Computed values

Within DFT-r2SCAN, an O atom (bonded to 1 In and 2 Ga; 3.08 Å from the defect) at an O vacancy holding two H (charge +2; as one H on metal and a hydroxyl; the missing O was bonded to 1 In, 1 Ga and 1 Zn; nearest metals Zn at 1.9 Å, Ga at 1.9 Å, In at 2.3 Å, Ga at 3.3 Å and In at 3.7 Å) in a-InGaZnO (In:Ga:Zn = 3:2:1) (remark: not checked against measurements; a learned potential made the glass; without the cell's charged background, about 0.2 eV higher per unit of positive charge; with the core hole its sign may differ) is found to have an initial-state O 1s core-level binding energy shift relative to the O average in the defect-free film of 0.53 eV and an initial-state O 1s core-level shift (CLS) from the same atom's binding energy in the pristine structure of 0.01 eV. the reaction Ni(Me-amd)2* → Ni(CH3NC(CH3)NCH2)(Me-amd)* + H* on Ni/Si-terminated NiSi(111) precovered with 5.2 Cl per nm² (1.54 nm² cell, Me-amd: N,N'-dimethylacetamidinate) was studied in harmonic transition-state theory on r²SCAN+rVV10//rev-vdW-DF2 (remark: the same calculation in rev-vdW-DF2 missed its lab check on clean surfaces' barriers; the layer rearranges into a higher form than its reference, and a lower one may exist; the search may have missed a lower arrangement of the layer; may be too fast, as any rise to the separated fragments isn't counted), where its log10(kf/s⁻¹) at 200 °C equals 3.4, its log10(kf/s⁻¹) at 300 °C equals 5.1, its log10(kf/s⁻¹) at 400 °C equals 6.3 and its common logarithm of the reaction probability per surface collision from the gas phase at 300 °C, layer blocking not included equals 0.0. Within r²SCAN+rVV10 on r²SCAN geometries, cleavage on the (100) plane of InAs in F-43m (with a stepped cut in a cell of 6.11 × 6.11 Å) (remark: not checked against measurements; the clean faces are a reconstruction, which may need heat to form; may depend on the slab's thickness) is found to have a relaxed cleavage energy (sum over both faces, most stable structure found in r2SCAN) of 1.712 J m-2. The band of the Mo-Cl stretch of Cl bonded to Mo (one mode per cell) at the reacting site after the step MoO2Cl2 → MoO2Cl* + Cl* on clean bixbyite-type In2O3(111) surface (supercell cross-section 1.8 nm²) was studied in DFT-PBEsol (remark: not checked against measurements; other bonds also changed, which the equation doesn't show; the product may have lower forms; rough, from few k-points), where its per-cell infrared absorption intensity summed over x and y in the surface plane equals 0.2 km/mol. Within DD-RSH-CAM, interstitial Ni in α-quartz GeO2 in P3121 (remark: a lower state may be missing; less sure for a partly filled d or f shell; a charge may not be stable; the carriers may be the host's own; the host's gap may be too wide; this method missed its lab check) is found to have an E(3+/4+) - E_VBM of 0.23 eV and an E_CBM - E(3+/4+) of 8.15 eV. A C atom (bonded to 3 H and Al; one of 2 alike) of intact adsorbed AlMe2(OiPr) on bare alpha-quartz SiO2 (0001) with a siloxane (Si–O–Si) bridged termination (θ = 0.70 nm⁻²) was studied in r²SCAN ΔSCF on r²SCAN+rVV10 geometries (remark: not checked against measurements), where its C 1s CLS (reference: C bonded to 3 H and Al in AlMe2(OiPr) gas) equals -0.56 eV, its initial-state part of the C 1s shift (relative to C bonded to 3 H and Al in gaseous AlMe2(OiPr)) equals 0.17 eV and its final-state contribution to the C 1s core-level binding-energy shift relative to C bonded to 3 H and Al in gas-phase AlMe2(OiPr) equals -0.73 eV. Au migration by the vacancy mechanism in ZrC in Fm-3m (on C's site, paired with a vacancy of C) was studied in RPBE on r²SCAN geometries (remark: the same calculation in r2SCAN missed its lab check), where its activation energy of diffusion at a fixed vacancy concentration equals 3.11 eV. The reaction Si-N + HBr → Si-Br + H-N of one molecule with one Si-N bond in amorphous silicon nitride with excess silicon and 13 at.% incorporated H (SiN:H, simulated as Si52N56H16) (N bound to 3 Si is displaced from Si with 1 H and 3 N ligands, at a single representative 1.75 Å bond forming Si–N–Si angles of 108° and 133°) was studied in rev-vdW-DF2 on r²SCAN+rVV10 geometries (remark: not checked against measurements; the glass is a bond-switching model), where its pre-reactive complex energy relative to the separated reactants (free molecule and empty glass) equals 1.64 eV. N replacing As next to O replacing As in zinc blende gallium arsenide in F-43m (charge 0, spin 1/2, about Cs symmetry, nucleus: As with 4 Ga at 2.45 to 2.46 Å, 6.28 Å from the atom with the most spin, mean of 2 alike) was studied in r²SCAN on HSE06 geometries (remark: this charge is never the stable one; rough, as it's sensitive to the k-mesh), where its eQV_zz/h at the ⁷⁵As nucleus equals -6.24 MHz. HF2⁻-mediated Si–Ge bond scission in the SiGe model cluster SiH2(GeH3)-GeH3 in water (1 M etchant, 6 more waters treated explicitly, associative channel) was studied in ωB97M-V/SMD//B3LYP-D4 (remark: this method missed its lab check), where its Gibbs free energy of the reactant complex relative to the separated reactants at 25 °C equals 28.4 kJ/mol, its ΔG of TS1 for Si-F bond formation at 25 °C with respect to the separate reactants equals 64.7 kJ/mol, its ΔG(INT1, adduct) at 25 °C relative to separated reactants equals 61.9 kJ/mol, its ΔG(separated reactants → Int2) at 25 °C, with the bond cleaved and a new substituent on the central atom equals 79.8 kJ/mol, its G(Int3) − G(separated reactants) at 25 °C (Int3: bond cleaved, new group on the centre) equals 80.2 kJ/mol and its relative Gibbs energy of the post-reaction complex (25 °C, separated reactants as zero) equals -46.1 kJ/mol. Within r²SCAN+rVV10//rev-vdW-DF2, HCOOH* dissociation to HCOO* + H* on CH2CHCH2/Ru(0001) with 2.9 CH2CHCH2 species/nm² (cell cross-section 1.02 nm^2) (remark: the same calculation in rev-vdW-DF2 missed its lab check on clean surfaces' barriers; any barrier to entering the layer is left out) is found to have a transition-state energy referenced to the vapor-phase reactant of -0.86 eV. Cr on Ge's site in zinc-blende GeSi in F-43m (ordered model, charge -1, 3 unpaired electrons) was studied in DFT-HSE06 (remark: rough, as its electronic state depends on the k-points; rough, as an atom is too loosely held to be harmonic), where its stretching force constant between chromium and each of its 3 nearest silicon atoms equals 7.0 eV/Å² and its bond-stretching force constant k between Cr and its 4th closest Si atom equals 8.0 eV/Å².